Within G0W0 from PBE, tin thiohypodiphosphate (Sn2P2S6) [Pc] (structure relaxed at the r²SCAN level) is found to have a calculated band gap of 3.08 eV.
Ba4Au3Ge20 [Pm-3n] was studied in HSE06+D3 (remark: perhaps far from converged in the k-mesh), where its Θ_D equals 249 K. Experimentally, it has a Debye temperature of 251 K (type-I clathrate, diffraction, powder XRD ADPs).
Within revPBE, B20 manganese monosilicide [P2_13] is found to have a ΔE_f of -0.43 eV/atom. When it is measured, the formation enthalpy is -0.314 eV/atom (298 K).
rock-salt lead selenide (at the r2SCAN+rVV10 geometry) was studied in PBE0, where its calculated band gap equals 1.27 eV. Measurements on it find a band gap of 0.26 eV (halite, 298 K).